Simulation summary

compound & space group & method & formation energy [eV per atom] \\
\hline
TlHf$_{9}$TaO$_{21}$ & P$\bar{1}$ & DFT-r2SCAN & -3.56 \\